DFT results

[GGA-PBEsol] Mg3Sb2As2P2 in No. 35, +1% axial strain along [010] at fixed cross-section: density of states within about 0.2 eV of the Fermi energy = 0.249 states/eV per atom, energy relative to the unstrained structure = 0.430 meV per atom, uniaxial normal stress (compression negative) = 0.623 GPa
[SevenNet-0 (machine-learned potential)] HfTaN2 (hafnium tantalum nitride) in No. 187, under 6 GPa pressure: mean atomic volume = 10.9 A^3/atom
[LDA] LaYSc2O6 in P4/mmm: calculated energy band gap = 2.49 eV
[vdW-DF-C09] CdSn4S5 in I4/mmm: mean atomic volume = 23.7 A^3/atom
[GGA-PBE] LaYS3 in P3m1: minimum optical phonon frequency ω_min at the Γ point (imaginary modes negative) = 78.46 1/cm
[GGA-PBE] NbVSe4 (niobium vanadium selenide) in No. 65 (remark: not the ground state): formation energy per atom = -0.60 eV/atom
[r²SCAN] ZnWO3 in C2/m: minimum optical phonon frequency ω_min at the Γ point (imaginary modes negative) = 91.30 1/cm
[GGA-PBEsol] RuCo2Si6 (ruthenium cobalt silicide) in No. 164: formation energy per atom = -0.49 eV/atom
[GGA-PBE] FeB-type YNi in No. 62: density of states within about 0.2 eV of the Fermi energy = 0.742 states/eV per atom
[PBE+D3(BJ)] 3R-tungsten disulfide, +3.6% shear deformation between [1-100] and [0001]: minimum optical phonon frequency ω_min at the Γ point (imaginary modes negative) = 294.5 1/cm
[MACE-MPA-0 (machine-learned potential)] Cd3SSe2 in P-3m1: formation energy per atom = -0.49 eV/atom
[PET-OMat-S (machine-learned potential)] karelianite (vanadium sesquioxide), -1% [1-100] uniaxial strain: energy relative to the unstrained structure = 0.560 meV per atom, uniaxial normal stress (compression negative) = -1.722 GPa
[GGA-PBEsol] double perovskite Ba2ScTaO6, P4/mmm site ordering, fraction of unlike pairs = 100%: ΔE relative to the Pmm2 configuration = -57.99 meV per atom
[PET-MAD-S 1.6 (machine-learned potential)] InGaSb2 (indium gallium antimonide) in No. 156: bulk elastic modulus = 44 GPa
[PBE0] LuAgV4O12 (lutetium silver vanadium oxide) in No. 2: calculated E_g (direct) = 3.495 eV
[PET-OMAD-S (machine-learned potential)] Ag5AuSn2 intermetallic in No. 25: minimum optical phonon frequency ω_min at the Γ point (imaginary modes negative) = 33.63 1/cm